DFT results

formula	symmetry	functional	result
yttrium bismuth selenide Y3Bi2Se	P-3m1	r2SCAN+rVV10	interband imaginary permittivity ε″ at 3 eV 11; interband imaginary permittivity ε″ at 5 eV 9.1
potassium manganese bromide K2Mn2Br7	P-1	r2SCAN+U+rVV10	average QTAIM atomic volume of K 22.8 Å³; average QTAIM atomic volume of Mn 12.8 Å³; average QTAIM atomic volume of Br 39.0 Å³